Cu1 Ge1 Mn1 S4 in Imma, no. 74 / r2SCAN + spin-orbit coupling / magnetocrystalline anisotropy coefficient 0.040 MJ/m³ / anisotropy energy E_ani 0.031 meV per magnetic atom / magnetocrystalline anisotropy field μ₀H_A 0.31 T / magnetic hardness parameter √(K/(μ₀M_s²)) 0.69 / theoretical maximum energy product 21 kJ/m³
Al4 Au1 Ba2 In3 in P-4m2, no. 115, 197Au Mössbauer effect / DFT (r2SCAN) / QS(Au) -1.20 mm/s / V_zz(Au) -11.3 ×10²¹ V/m² / EFG asymmetry parameter η at the Au site 0.00